Calculated properties

Experiment gives unstrained SZn (zinc blende, F-43m) a band gap of 3.68 eV (direct, bulk).
Q: What does hybrid DFT (HSE06) give for zinc blende SZn in #216 (-3% equibiaxial strain in (001), other strain components zero)?
A: The computed band gap is 3.75 eV.

Task: estimate the rSCAN result for AlLi$_{2}$Pt in #216.
Answer: density of states within about 0.2 eV of the Fermi level 0.327 states/eV per atom and mean Fermi velocity 9.065 10⁵ m/s

Task: estimate the PET-OMAD-S (machine-learned potential) result for ordered Sc$_{0.5}$Al$_{0.5}$N in #115.
Answer: mean lattice thermal conductivity at 300 K 94.92 W/(m K), lattice thermal conductivity across the c axis at 300 K 109.2 W/(m K), lattice thermal conductivity along the c axis at 300 K 66.32 W/(m K) and mean lattice thermal conductivity at 300 K with a single isotope of each element 95.00 W/(m K)

Q: What does DFT (PBE) give for L12 Pt$_{3}$Y (biaxially strained by +2% in the (001) plane)?
A: The computed band gap is 0.00 eV.

Q: What does PET-OMAD-S (machine-learned potential) give for ordered Mg$_{0.5}$Zn$_{0.5}$O in #166?
A: The volume is 9.5 Å³/atom.

Task: estimate the DFT (PBEsol) result for Al$_{2}$BInN$_{4}$ in #111 ([001] axis strained uniaxially by +1%).
Answer: elastic constant C13 149.0 GPa, elastic constant C33 312.9 GPa, elastic constant C44 154.0 GPa, energy relative to the unstrained cell 0.628 meV/atom, uniaxial stress, positive in tension 2.129 GPa and Poisson's ratio (Hill average) 0.263

Task: estimate the GW (G₀W₀@PBE) result for YGaN2 in P3m1.
Answer: computed band gap 1.64 eV

Experiment gives TaB2 (P6/mmm) a band gap of 0 eV (metallic, no gap).
Task: estimate the DFT (PBE) result for AlB2-type TaB2 in P6/mmm.
Answer: computed band gap 0.00 eV